Simulation summary

Within LAK, orthorhombic CsMg₃ZnPAs₂ (Pmm2) is found to have a mean electron mass of 0.31 m_e.